Computed values

compound	space group	case	method	remark	result	expt.
RePd6Au2	C2/m	-	r2SCAN-L	-	power reflection coefficient at 589 nm 68.65 %; n(589 nm) 2.861; optical constant k at λ = 589 nm 4.648; n(193 nm) 1.060; optical constant k at λ = 193 nm 1.657	-
MgAl2O4 spinel	Fd-3m	-	DFT (PBEsol)	-	power reflection coefficient at 589 nm 7.952 %; n(589 nm) 1.786; optical constant k at λ = 589 nm 0.000; n(193 nm) 2.032; optical constant k at λ = 193 nm 0.209	refractive index = 1.718 (spinel, at 589 nm)
Pb2TcO4	I4/mmm	-	r2SCAN meta-GGA	-	power reflection coefficient at 589 nm 26.88 %; n(589 nm) 2.912; optical constant k at λ = 589 nm 0.791; n(193 nm) 2.020; optical constant k at λ = 193 nm 1.927	-
WO2	Pbca	-	r2SCAN meta-GGA	-	power reflection coefficient at 589 nm 28.77 %; n(589 nm) 2.851; optical constant k at λ = 589 nm 1.086; n(193 nm) 1.698; optical constant k at λ = 193 nm 1.073	-
Hf3Nb3Ge2Si	P-62m	using the Ti3Nb3Ge2Si cell parameters	r2SCAN meta-GGA	-	power reflection coefficient at 589 nm 57.76 %; n(589 nm) 4.399; optical constant k at λ = 589 nm 3.537; n(193 nm) 1.555; optical constant k at λ = 193 nm 2.311	-
Ag2AuCu5	Amm2	at p = 15 GPa	r2SCAN meta-GGA	-	power reflection coefficient at 589 nm 79.24 %; optical constant k at λ = 589 nm 3.519; optical constant k at λ = 193 nm 1.512	-
TiAsSe4	P2/m	-	rev-vdW-DF2	-	power reflection coefficient at 589 nm 38.32 %; n(589 nm) 2.888; optical constant k at λ = 589 nm 1.901; n(193 nm) 0.532; optical constant k at λ = 193 nm 1.557	-
Hf6CrSn2	P-62m	-	MS1	-	power reflection coefficient at 589 nm 52.10 %; n(589 nm) 3.404; optical constant k at λ = 589 nm 3.005; n(193 nm) 1.765; optical constant k at λ = 193 nm 2.160	-
Nb2Mo5	R-3m	-	DFT (PBEsol)	-	power reflection coefficient at 589 nm 61.31 %; n(589 nm) 3.910; optical constant k at λ = 589 nm 4.039; n(193 nm) 0.864; optical constant k at λ = 193 nm 3.139	-
3R-NbS2	-	-	DFT-LDA	-	power reflection coefficient at 589 nm 29.09 %; n(589 nm) 3.325; optical constant k at λ = 589 nm 0.226; n(193 nm) 1.750; optical constant k at λ = 193 nm 2.283	-
CuAlF5	Immm	-	DFT (PBEsol)	-	power reflection coefficient at 589 nm 4.313 %; n(589 nm) 1.524; optical constant k at λ = 589 nm 0.004; n(193 nm) 1.474; optical constant k at λ = 193 nm 0.036	-
A7 P	-	-1% (0001) biaxial strain	r2SCAN+rVV10	-	power reflection coefficient at 589 nm 58.53 %; n(589 nm) 4.497; optical constant k at λ = 589 nm 3.628; n(193 nm) 1.391; optical constant k at λ = 193 nm 3.269	unstrained P (white, I-43m): refractive index = 2.093 (at 657 nm)
VWTa2C4	R-3m	-	r2SCAN meta-GGA	-	power reflection coefficient at 589 nm 53.79 %; n(589 nm) 2.326; optical constant k at λ = 589 nm 3.012; n(193 nm) 2.193; optical constant k at λ = 193 nm 2.309	-
CsCd4Bi3	P4/mmm	-	DFT-LDA	-	power reflection coefficient at 589 nm 52.68 %; n(589 nm) 3.598; optical constant k at λ = 589 nm 3.045; n(193 nm) 0.527; optical constant k at λ = 193 nm 1.543	-
CrAs	I4_1md	using the VAs cell parameters	MS1	doubtful	power reflection coefficient at 589 nm 47.55 %; n(589 nm) 3.210; optical constant k at λ = 589 nm 2.599; n(193 nm) 1.595; optical constant k at λ = 193 nm 2.736	-
Cu2CdSnSe4	Pmm2	-	r2SCAN meta-GGA	-	power reflection coefficient at 589 nm 24.17 %; n(589 nm) 2.647; optical constant k at λ = 589 nm 0.814; n(193 nm) 2.160; optical constant k at λ = 193 nm 1.833	-
Sc4AlInSi4	P4/m	+2.25% shear strain between [110] and [001]	r2SCAN meta-GGA	-	power reflection coefficient at 589 nm 52.34 %; n(589 nm) 3.847; optical constant k at λ = 589 nm 2.966; n(193 nm) 1.574; optical constant k at λ = 193 nm 2.437	-
B2 TiRu	-	under uniaxial strain of -0.5% in the [111] direction	DFT (PBEsol)	-	power reflection coefficient at 589 nm 61.40 %; n(589 nm) 5.685; optical constant k at λ = 589 nm 3.772; n(193 nm) 0.850; optical constant k at λ = 193 nm 2.875	-
AlIn5N5As	P-6m2	-	r2SCAN+D3(BJ)	-	power reflection coefficient at 589 nm 33.88 %; n(589 nm) 3.557; optical constant k at λ = 589 nm 0.868; n(193 nm) 1.864; optical constant k at λ = 193 nm 1.798	-
In3Al3N5Sb	P3m1	-	r2SCAN meta-GGA	-	power reflection coefficient at 589 nm 34.87 %; n(589 nm) 1.426; optical constant k at λ = 589 nm 1.695; n(193 nm) 1.776; optical constant k at λ = 193 nm 1.449	-
Mg3Lu4Ga	P4/mmm	-	DFT (PBEsol)	-	power reflection coefficient at 589 nm 56.70 %; n(589 nm) 2.330; optical constant k at λ = 589 nm 3.230; n(193 nm) 1.098; optical constant k at λ = 193 nm 2.135	-
MgTe	P42/mnm	+1% uniaxial strain along [100], other dimensions held	HSE06+BSE	-	power reflection coefficient at 589 nm 21.61 %; n(589 nm) 2.737	-
ZrTaNi2Au2Al2	P3m1	-	DFT (PBEsol)	-	power reflection coefficient at 589 nm 51.56 %; n(589 nm) 4.344; optical constant k at λ = 589 nm 2.704; n(193 nm) 1.662; optical constant k at λ = 193 nm 2.263	-
In3GaAs3Sb	Cm	-	r2SCAN meta-GGA	-	power reflection coefficient at 589 nm 38.73 %; n(589 nm) 3.768; optical constant k at λ = 589 nm 1.366; n(193 nm) 1.045; optical constant k at λ = 193 nm 2.354	-